DFT results

r2SCAN meta-GGA run on amorphous InGaZnO₄ with a low mass density of 4.75 g cm⁻³, In atom (neighbours O at 2.01, 2.05, 2.09 and 2.10 Å; nearest metal In at 3.22 Å; 2.15 Å from the defect) at an O vacancy (charge +2; the missing O was bonded to 2 In and 1 Ga; nearest metals In at 2.1 Å, In at 2.3 Å, Ga at 2.7 Å, Ga at 3.3 Å and Ga at 3.9 Å) (remark: not checked against measurements; a learned potential made the glass; without the cell's charged background, about 0.2 eV higher per unit of positive charge; with the core hole its sign may differ) finished: initial-state chemical shift of the In 1s binding energy from its mean in the defect-free film = 0.29 eV, In 1s BE shift (initial state only, same atom, defective minus pristine) = 0.57 eV